When the (110) surface of Cs2RbFeF6 (Fm-3m) (9.7 Å film) is calculated with HISS, the total magnetic moment per atom is 0.50 μ_B/atom.
When the Si_i (q = 0) defect in monoclinic Zn2Si3O8 (C2/m) (26 atoms/cell) is calculated with PBEsol, the max. displacement of host atoms is 1.866 Å.
When monoclinic In2Au3Pd3Ni (Cm) is calculated with r2SCAN, the average DOS within approximately ±0.4 eV of the Fermi level is 0.454 states/eV per atom and the alloy formation enthalpy from the C2/m parent compounds Pd4Au3In2 and Ni4Au3In2 is 14.65 meV atom⁻¹.
When rhombohedral LuH2Br (R-3m) is calculated with LDA, the computed energy gap is 1.14 eV.
When a (0001) film of Co3Pd (about 8 Å thick) is calculated with PBEsol+SOC, the total magnetic moment per atom is 1.40 μ_B/atom.
We ran r2SCAN on orthorhombic Ni12CoFe3 (Amm2) and found that its formation enthalpy is -0.09 eV per atom.
We ran PBEsol on the (001) facet of tetragonal Mo2WO6 (P4_2/mnm) (4.0 Å slab) and found that its average DOS within approximately ±0.2 eV of the Fermi level is 0.221 states/eV per atom.
When the V_As (q = 0) defect in monoclinic ordered AlP0.5As0.5 (C2/m) (32 atoms/cell) is calculated with PBEsol, the average DOS within approximately ±0.4 eV of the Fermi level is 0.161 states/eV per atom.